First-principles data

| compound | space group | case | functional | substitution energy [eV] |
|---|---|---|---|---|
| Ru5Pt | P-62m | Au substituting for Ru (next to 3 Pt and 9 Ru), 1 in 30 | SevenNet-l3i5 (machine-learned potential) | 1.28 |